First-principles data

We ran G0W0 from r²SCAN (with r²SCAN's spin-orbit coupling added) on Ca2HgO2Cl2 (C2/m) and found that its calculated lowest direct energy gap at the G0W0 level including spin–orbit interaction is 6.14 eV and its smallest vertical gap minus band gap by single-shot GW including spin-orbit effects is 0.27 eV.
We ran HSE06 with spin-orbit coupling on SnPbS2 (Pmc2_1, no. 26) and found that its HSE06 band gap reduction due to spin-orbit coupling is 0.15 eV.
We ran an optimally tuned hybrid (PBE-based, with a spin-orbit correction) on HfSrSeS2 (Pnma, no. 62) and found that its calculated optimally tuned hybrid-functional separation between the lowest direct gap and the fundamental gap is 0.00 eV.
We ran r²SCAN+rVV10 on SrLiP (P6_3/mmc, no. 194) and found that its crystal density is 3.16 g/cc, its ΔE vs. competing phases is -71 meV/atom and its cohesive energy Ec is 3.54 eV atom⁻¹.
When Nb16Ac2Ba5O40 (Pm, no. 6) (wavelength: 555, thickness: 200) is calculated with r2SCAN meta-GGA, the polarization-dependent reflectance difference (555 nm) is 11 points.
When Sr2Pd3P3 (Immm) is calculated with r2SCAN meta-GGA, the √⟨v_F²⟩ is 5.24 10⁵ m/s and the intermediate plasma frequency ωp normalized to the smallest ωp is 1.8.
We ran r2SCAN meta-GGA on W2Ag2O7 (P-1, no. 2) and found that its net magnetization is 0.00 Bohr magnetons per atom.
We ran rev-vdW-DF2 on PbIBr (P3m1) and found that its calculated E_gap is 2.28 eV.